r2SCAN+U run on Ba₆Mn₅O₁₅ [R32] finished: site magnetic moment (max.) = 4.18 Bohr magnetons, saturation magnetization = 0.00 T, energy of the lowest non-ferromagnetic order relative to the ferromagnetic state = -67 meV per magnetic atom
HSE06 hybrid DFT run on Cs₃O₆Ta [Fmm2] finished: magnetization M = 0.0 μB/atom
r2SCAN+U run on GaRhMo3O8 [Cc] finished: magnetization M = 0.0 μB/atom
HSE06 hybrid DFT run on Cd₆Cs₆Te₁₁ [Pbam] finished: calculated band gap Eg = 1.9 eV
r2SCAN meta-GGA run on AgCuHgZnBr6 [C2] finished: electronic part of the relative permittivity at the r²SCAN level = 4.22
HSE06 hybrid DFT run on I₂Sb₄SrTe₆ [C222₁] finished: calculated Eg^dir = 1.19 eV, calculated Eg (with SOC) = 1.06 eV
HSE06 hybrid DFT run on NaNbO₂ [R3m], temperature: 300 finished: κL,c (300 K, BTE, HSE06) = 7.92 W m⁻¹ K⁻¹
r2SCAN meta-GGA run on InSe₃Si [P3̄1m] finished: electronic part of the relative permittivity at the r²SCAN level = 7.69
vdW-DF-cx run on NS₂Ti₂ [P3̄m1] finished: V/N = 14 Å³ per atom
HSE06 hybrid DFT run on BO₃Rh [R3̄c] finished: calculated band gap Eg = 3.2 eV
r2SCAN+U run on NiPd4O5 [Ama2] finished: magnetization M = 0.0 μB/atom
r2SCAN meta-GGA run on vaterite CCaO₃ (Cc model) finished: ΔHf = -2.4 eV atom⁻¹; vs expt.: CCaO3 (calcite, R-3c): formation enthalpy -1206.9 kJ/mol, or -2.5018 eV/atom (298 K)
r2SCAN meta-GGA run on D03 Ta₃W [Fm3̄m], (331) surface plane finished: surface energy σ = 3.0 J m-2
r2SCAN, for the best-conducting or the mean polarisation run on CaNd₆Sc₇Te₁₄ [R3̄], wavelength: 633, thickness: 10 (remark: above a zero of ε1 at 2.01 eV that is too damped to count) finished: lowest plasmon energy for the electric field along the most conductive direction or averaged over directions = 15.74 eV
r2SCAN+U run on β-V2O5 [P21/m] finished: modulus of elasticity in shear = 38 GPa, modulus of elasticity = 90 GPa
r2SCAN+U run on CuPdO3 [P-1] finished: mass per unit volume = 6.87 g/cm³, energy above the lowest-energy combination of other phases = 28 meV/atom
r2SCAN meta-GGA run on NiTeS [Pnma] (remark: the magnetic order is undecided) finished: magnetization M = 0.0 μB/atom
r2SCAN meta-GGA run on O₆Sn₂Zr [Pca2₁] finished: bulk modulus K = 187 GPa
r2SCAN meta-GGA run on B₅CMg₃ [P6̄2m], spin-orbit: if heavy finished: r2SCAN square-wire resistivity ρ (w = 8 nm, T = 300 K, any SOC correction included) = 19.5 μΩ·cm
r2SCAN+U run on CuNaO₂ [P2₁/c] finished: magnetization M = 0.0 μB/atom
r2SCAN meta-GGA run on AgAs₄InSi₂ [I4̄] finished: ΔHf = -0.1 eV atom⁻¹
r2SCAN+rVV10 run on KPrS2 [R-3m], (10-14) surface finished: surface energy σ = 0.5 J m-2
optB86b-vdW run on KPt₂Se₃ [R3̄m] finished: mass per unit volume = 7.32 g/cm³, energy above the lowest-energy combination of other phases = -20 meV/atom
r2SCAN meta-GGA run on Ag₅Al₂Ge₃Ru₆Zn₂ [P4/mmm] finished: magnetization M = 0.0 μB/atom